Simulation summary

At the transition-state theory on r2SCAN+rVV10 level, the reaction Ru(EtCp)2 → C14H17Ru* + H* (by C-H scission; Ru(EtCp)2 = bis(ethylcyclopentadienyl)ruthenium) at a full inhibitor layer of bis(dimethylamino)dimethylsilane (bound by SiMe2(NMe2)2 → SiC6H17N2* + ½ H2; 2.0 per nm²), less one molecule per cell, on clean molybdenum (110) surface (1.54 nm² slab cell, gas phase at 10 Pa) (remark: not checked against measurements; an unconfirmed saddle; assumes that the H is carried off; the inhibitors move aside, over an unknown barrier; with estimated vibrations) shows a log10(net TOF / s⁻¹) at 150 °C, without competing reactions of 4.2, a log10(net TOF / s⁻¹) at 250 °C, without competing reactions of 4.1 and a log10(net TOF / s⁻¹) at 350 °C, without competing reactions of 4.1.
At the r2SCAN-D4//PBE0-D3(BJ) level, the gas-phase reaction [YI3]2 → 2 YI3 (remark: not checked against measurements) shows a reaction enthalpy for dissociation at 298 K of 186.2 kJ mol⁻¹.